Ni2MgO4 (Imma, orthorhombic) / r2SCAN / volume 9.8 Å³/atom
BeGeN2 (P-4m2) / HSE06 / volume 9.1 Å³/atom